We ran RPBE-D3//r2SCAN+rVV10 on SiMe3(NMe2) adsorbed on amorphous SiO2 with 4.1 Si-CH3 per nm² (coverage 0.69 per nm², intact) (remark: not checked against measurements; one small patch, and a learned potential made the glass) and found that its adsorption energy E_ads (negative = exothermic) is -0.65 eV.
We ran rev-vdW-DF2//r2SCAN+rVV10 on NEtMe2 adsorbed on hydroxylated α-Al2O3(0001), with 15.3 bridging OH per nm² (coverage 0.73 per nm², intact) (remark: not checked against measurements) and found that its adsorption energy E_ads (negative = exothermic) is -0.66 eV.
We ran r2SCAN+rVV10 on MgCp2 adsorbed on bare Si0.5Ge0.5(100), with buckled dimers (p(2×2)) (coverage 0.82 per nm², intact) (remark: this method missed its lab check; partly dissociated, with a bond stretched by over 18%; one random arrangement of the alloy) and found that its adsorption energy E_ads (negative = exothermic) is -1.95 eV.
When adsorbed COS on a fluorinated monoclinic HfO2 (-111) surface carrying 18.3 F atoms per nm² (coverage 0.76 per nm², intact) is calculated with r2SCAN+rVV10 (remark: not checked against measurements; the surface is metastable, as it has a lower form; a bond of the surface opens), the adsorption energy E_ads (negative = exothermic) is -0.45 eV.
When aniline adsorbed on Si(100)-(2×1), with one H on each dimer atom (coverage 0.85 per nm², intact) is calculated with CCSD(T)-corrected RPA+rSE//r2SCAN+rVV10 (remark: not checked against measurements; the cluster correction is less sure than usual), the adsorption energy E_ads (negative = exothermic) is -0.37 eV.
When atomic F adsorbed on Ge(110), with one H on each top Ge atom (coverage 0.74 per nm²) is calculated with ωB97M-V//r2SCAN+rVV10 (remark: not checked against measurements; at best metastable, as a reacted form is lower in r2SCAN+rVV10; a bond of the surface opens), the adsorption energy E_ads (negative = exothermic) is -2.68 eV and the adsorption energy using one-half the total energy of free F2 as the zero is -1.86 eV.
When GaMe3 adsorbed on β-Si3N4(0001) with 6.0 OH and 6.0 NH per nm² (coverage 0.67 per nm², intact) is calculated with HSE06-D3//r2SCAN+rVV10 (remark: not checked against measurements; the surface is metastable, as it has a lower form), the adsorption energy E_ads (negative = exothermic) is -0.81 eV.
We ran rev-vdW-DF2 on BH3 on θ = 0.25 ML O (hcp hollows, 2×2) on Ru(0001) (coverage 0.99 per nm², intact) (remark: not checked against measurements; counts from the monomer, though the vapour can be largely dimers; at best metastable, as a reacted form is lower in r2SCAN+rVV10) and found that its adsorption energy E_ads (negative = exothermic) is -2.20 eV.
When H2 adsorbed on Si-terminated C49-TiSi2(021) (axes a < c < b) is calculated with optB88-vdW//rev-vdW-DF2 (remark: the same calculation in rev-vdW-DF2 missed its lab check), the E_ads (negative if bound) is -0.06 eV.
When RuO4 on the bare (101) surface of anatase TiO2 (coverage 0.86 per nm², intact) is calculated with RPBE-D3//r2SCAN+rVV10 (remark: not checked against measurements), the adsorption energy E_ads (negative = exothermic) is -0.71 eV.
When clean Cu2O(111) with adsorbed N2H4 (coverage 0.81 per nm², intact) is calculated with HSE06-D3//r2SCAN+rVV10, the adsorption energy E_ads (negative = exothermic) is -1.81 eV.
When SiHF3 on Ni-terminated δ-Ni2Si(100), indexed with b < a < c is calculated with r2SCAN+rVV10//rev-vdW-DF2 (remark: the same calculation in rev-vdW-DF2 missed its lab check; some starts fell apart, so it may be short-lived), the E_ads (negative if bound) is -1.36 eV and the formation energy relative to HF(g), SiH4(g) and H2(g) is -5.51 eV.
We ran HSE06-D3//r2SCAN+rVV10 on adsorbed CO2 on a fluorinated monoclinic ZrO2 (-111) surface carrying 18.0 F atoms per nm² (coverage 0.75 per nm², intact) (remark: not checked against measurements; the surface is metastable, as it has a lower form) and found that its adsorption energy E_ads (negative = exothermic) is -0.32 eV.
When (CH3)3CNH2 on Mo(110) with 3.6 preadsorbed PF3 per nm² (1.12 nm² cell) is calculated with r2SCAN+rVV10//rev-vdW-DF2 (remark: the same calculation in rev-vdW-DF2 missed its lab check on clean surfaces), the E_ads (negative if bound) is -1.84 eV and the adsorption energy relative to that on the clean surface (positive = destabilized) is -0.35 eV.
When adsorbed AlFI2 on Al/Ni-terminated NiAl(110) is calculated with optB88-vdW//rev-vdW-DF2 (remark: the same calculation in rev-vdW-DF2 missed its lab check; a bond is so stretched that an adsorbate may be little more than its pieces; some starts fell apart, so it may be short-lived), the E_ads (negative if bound) is -2.13 eV and the energy of formation from Al(s), HF(g), HI(g) and H2(g) is -5.44 eV.
We ran HSE06-D3//r2SCAN+rVV10 on GaEt3 adsorbed on amorphous InGaZnO4 with 6.9 OH per nm² (coverage 0.86 per nm², intact) (remark: not checked against measurements; one small patch, and a learned potential made the glass; the surface is metastable, as it has a lower form) and found that its adsorption energy E_ads (negative = exothermic) is -1.56 eV.